The chlorine interstitial in wolframite-type O4ScTa (P2/c, monoclinic) was studied in the study of a defect (r2SCAN, against HSE06's band edges), where its defect formation energy for a midgap Fermi level, minimized over the allowed atomic chemical potentials equals 5.35 eV and its Cl_i formation energy (E_F at midgap, elemental Cl reference) equals 4.15 eV.